Computed values

r²SCAN run on L21 VCo2Ga finished: N(E) within ~0.4 eV of E_F = 0.359 states/eV per atom, spin polarization near E_F = 76.46 %, maximum spin magnetic moment on a single atom = 1.110 μB
BEEF-vdW run on ε-Ti2N (P42/mnm), (110) surface, 13.9 Å film finished: N(E) within ~0.2 eV of E_F = 0.750 states/eV per atom
GGA-PBEsol run on In6Ga2NAs7 (P1) finished: volume = 22.6 Å^3/atom
GGA-PBEsol run on Ti13Si3 (Pmm2) finished: N(E) within ~0.4 eV of E_F = 1.052 states/eV per atom
TASK run on (10-11)-oriented AgAsO3 surface (R-3), slab thickness = 12.4 Å finished: CBM depth below vacuum = 4.51 eV
HSE12s run on FeF3 (I41/amd), Ru substituting for Fe, 1 in 8 finished: theoretical energy separation between the highest filled and lowest empty states = 3.188 eV, M_tot per cell = 4 μB, maximum spin magnetic moment on a single atom = 4.370 μB
rev-vdW-DF2 run on TaNi4Cu (F-43m), C_{i}⁰, relative to the pure elements, supercell of 24 atoms (remark: doubtful: it includes the strain energy of another functional's geometry) finished: formation energy = 2.31 eV
HSE run on LaAu3As2 (P-1), (100) surface, 8.4 Å film finished: N(E) within ~0.2 eV of E_F = 0.145 states/eV per atom
HISS run on BaCu2O3 (Cmmm), Cu_{i}⁰, simulation box of 36 atoms finished: N(E) within ~0.4 eV of E_F = 0.236 states/eV per atom
MACE-MPA-0 (machine-learned potential) run on Rb3Na6SbAs2O12 (I222) finished: incompressibility = 38 GPa
r²SCAN run on CaMnFeC2 (Fdd2) (remark: doubtful) finished: magnetic moment = 0.18 μB/atom
GGA-PBEsol run on Pb4SeS2 (C2/m) finished: average distance from S to its 6 nearest neighbors = 2.931 Å, average distance from Se to its 6 nearest neighbors = 3.003 Å
HSE run on (10-10)-oriented LaScNi2Sn2 surface (P-3m1), slab thickness = 7.6 Å finished: N(E) within ~0.2 eV of E_F = 0.550 states/eV per atom
HSE run on TiPd (P21/m), (010) surface, 6.8 Å film finished: theoretical band-gap energy = 0.00 eV
r²SCAN run on CaRuIrSi2 (I-4m2) finished: unit cell dimension a = 4.143 Å, lattice parameter c = 9.777 Å, volumetric mass density = 7.710 g/cm³, average nearest-neighbor distance ⟨d_NN⟩ = 2.538 Å, shortest interatomic distance = 2.372 Å
r²SCAN run on Li5AgO4 (C2/m) finished: effective mass of electrons = 1.00 mₑ
DFT-LDA run on Mn3Pt2Ni5 (Pmmm) finished: magnetic moment = 1.28 μB/atom
PET-OMat-S (machine-learned potential) run on Sr2N2Cl (C2/c) (remark: without LO-TO splitting) finished: maximum zone-center phonon frequency (no LO-TO splitting) = 1229 cm⁻¹
PBEsol+D3 run on As2Se3, Br_{Se} (3-fold site) in a sheet, 1-in-27 replacement (remark: doubtful: it includes the strain energy of another functional's geometry) finished: substitutional energy = 0.60 eV
HSE06+D3(BJ) run on ZrSnSe4 (Pmn2_1), two-dimensional crystal, 3L finished: ionization potential (IP) = 6.35 eV
r²SCAN run on (010)-oriented AuAsTe4 surface (C2/m), slab thickness = 4.2 Å (remark: doubtful) finished: N(E) within ~0.2 eV of E_F = 0.580 states/eV per atom
GGA-PBEsol run on (010)-oriented Sc5As4Se surface (Immm), slab thickness = 5.4 Å (remark: doubtful) finished: workfunction = 3.78 eV
GGA-PBEsol run on CdHg3S4 (Pmn2_1), Au_{Cd}, 1-in-4 replacement finished: substitutional energy = 2.01 eV
PBEsol+DMFT run on Ti3AuH3 (Pm-3n), C_{i}⁰, simulation box of 28 atoms finished: highest long-lived on-site d-electron moment in the paramagnetic (PM) phase = 0.286 μB, instantaneous d-shell moment (maximum over sites) = 1.656 μB
GGA-PBEsol run on ScIr2Ga7 (Fmmm), Al_{Ga} (4-fold site), 1-in-21 replacement finished: N(E) within ~0.4 eV of E_F = 0.422 states/eV per atom
DFT-LDA run on Cu3Sn (P6_3/mmc), Ge_{Cu}, 1-in-18 replacement finished: N(E) within ~0.4 eV of E_F = 0.268 states/eV per atom
r²SCAN run on (110)-oriented cubic HgF2 surface, slab thickness = 9.8 Å finished: ionization potential (IP) = 7.59 eV
HISS run on Sn2S3Te, two-dimensional crystal finished: ionization potential (IP) = 6.73 eV
r2SCAN+D3(BJ) run on W2SSe2Te (P3m1) finished: theoretical widest band gap in the vicinity of the Fermi level = 0.623 eV, theoretical energy separation between the highest filled and lowest empty states = 0.623 eV
r²SCAN run on Bi2Sb2Ga2Te9, two-dimensional crystal finished: ionization potential (IP) = 5.22 eV
r²SCAN run on SrCu (Pnma), neutral Cu vacancy (site 2 of 2), 32-atom cell finished: N(E) within ~0.4 eV of E_F = 0.555 states/eV per atom
HSE run on (010)-oriented Cd2ZnSeTe2 surface (Cmc2_1), slab thickness = 7.6 Å finished: theoretical minimum vertical band gap = 2.264 eV